{"formula": "CoSi2 (cobalt disilicide)", "sg": "Fm-3m", "case": "free-standing (110) nanofilm (thickness 0.75 nm), 4-atomic-layer film with current flowing along [1-10] at 300 K", "xc": "PBEsol on rescaled r2SCAN geometries", "remark": "not checked against measurements", "ballistic-limit G/W (chemical potential shift Δμ = -0.2 eV) [G₀/nm]": 6.41, "ballistic-limit G/W (chemical potential shift Δμ = -0.1 eV) [G₀/nm]": 6.29, "ballistic-limit G/W (chemical potential shift Δμ = +0.1 eV) [G₀/nm]": 7.81, "ballistic-limit G/W (chemical potential shift Δμ = +0.2 eV) [G₀/nm]": 7.06}
{"formula": "Ir (iridium)", "sg": "Fm-3m", "case": "free-standing (111) nanofilm (thickness 1.33 nm), 6-atomic-layer film with current flowing along [10-1] at 300 K", "xc": "DFT (r2SCAN)", "remark": "not checked against measurements", "ballistic-limit G/W (chemical potential shift Δμ = -0.2 eV) [G₀/nm]": 32.0, "ballistic-limit G/W (chemical potential shift Δμ = -0.1 eV) [G₀/nm]": 31.3, "ballistic-limit G/W (chemical potential shift Δμ = +0.1 eV) [G₀/nm]": 31.4, "ballistic-limit G/W (chemical potential shift Δμ = +0.2 eV) [G₀/nm]": 29.7}
{"formula": "Os (osmium)", "sg": "P63/mmc", "case": "free-standing (10-10) nanofilm (thickness 1.19 nm), 10 atomic layers, both surfaces Os-terminated and cleaved 0.79 Å above the next layer, T = 300 K, transport along [1-210]", "xc": "DFT (r2SCAN)", "remark": "not checked against measurements; magnetic here, unlike the bulk, perhaps spuriously; functionals differ widely on its moments", "width-normalized ballistic conductance [G₀/nm]": 20.3, "ballistic conductance per unit cross-sectional area [×10¹⁵ S/m²]": 1.33, "(G_bal/A)/(G_bal/A)_bulk": 1.13, "conductivity normalised by its bulk value at the same constant τ": 0.891, "percentage of ballistic conductance carried by majority-spin electrons [%]": 51}
{"formula": "TiSi2", "sg": "Fddd", "case": "free-standing 0.85 nm thick (001) film, with a the shortest axis and c the longest, 4 atomic layers, 300 K, current along [1-10]", "xc": "DFT (r2SCAN)", "remark": "not checked against measurements", "ballistic-limit G/W (chemical potential shift Δμ = -0.2 eV) [G₀/nm]": 6.07, "ballistic-limit G/W (chemical potential shift Δμ = -0.1 eV) [G₀/nm]": 6.56, "ballistic-limit G/W (chemical potential shift Δμ = +0.1 eV) [G₀/nm]": 7.66, "ballistic-limit G/W (chemical potential shift Δμ = +0.2 eV) [G₀/nm]": 7.98}
{"formula": "Ru (ruthenium)", "sg": "P63/mmc", "case": "free-standing (11-20) nanofilm (thickness 0.41 nm), 3-atomic-layer film with current flowing along [0001] at 300 K", "xc": "PBEsol + non-self-consistent spin-orbit coupling on rescaled r2SCAN geometries", "remark": "not checked against measurements; functionals differ widely on its moments", "ballistic-limit G/W (chemical potential shift Δμ = -0.2 eV) [G₀/nm]": 6.38, "ballistic-limit G/W (chemical potential shift Δμ = -0.1 eV) [G₀/nm]": 6.48, "ballistic-limit G/W (chemical potential shift Δμ = +0.1 eV) [G₀/nm]": 6.63, "ballistic-limit G/W (chemical potential shift Δμ = +0.2 eV) [G₀/nm]": 8.21}
{"formula": "MoP (molybdenum phosphide)", "sg": "P-6m2", "case": "free-standing (10-10) nanofilm (thickness 1.12 nm), [1-210] transport at 300 K, 8 atomic planes, top and bottom surfaces differ, upper one terminated by P", "xc": "DFT (r2SCAN)", "remark": "not checked against measurements", "ballistic-limit G/W (chemical potential shift Δμ = -0.2 eV) [G₀/nm]": 7.29, "ballistic-limit G/W (chemical potential shift Δμ = -0.1 eV) [G₀/nm]": 7.70, "ballistic-limit G/W (chemical potential shift Δμ = +0.1 eV) [G₀/nm]": 7.46, "ballistic-limit G/W (chemical potential shift Δμ = +0.2 eV) [G₀/nm]": 7.01}
{"formula": "Ag (silver)", "sg": "Fm-3m", "case": "free-standing (110) nanofilm (thickness 3.05 nm), 21-atomic-layer film with current flowing along [1-10] at 300 K", "xc": "RPBE on rescaled r2SCAN geometries", "remark": "not checked against measurements", "width-normalized ballistic conductance [G₀/nm]": 34.3, "ballistic conductance per unit cross-sectional area [×10¹⁵ S/m²]": 0.851, "(G_bal/A)/(G_bal/A)_bulk": 0.983, "conductivity normalised by its bulk value at the same constant τ": 0.950}
{"formula": "MoSi2 (molybdenum disilicide)", "sg": "I4/mmm", "case": "free-standing (110) nanofilm (thickness 0.68 nm), 3 layers of atoms, upper face decorated with ordered nitrogen adatoms (5.6 nm⁻²), J ∥ [1-10], T = 300 K", "xc": "DFT (r2SCAN)", "remark": "not checked against measurements", "width-normalized ballistic conductance [G₀/nm]": 3.34, "ballistic conductance per unit cross-sectional area [×10¹⁵ S/m²]": 0.381, "(G_bal/A)/(G_bal/A)_bulk": 3.39, "conductivity normalised by its bulk value at the same constant τ": 2.32, "fraction of the adsorbate-free film's ballistic conductance along the same lattice direction": 0.584}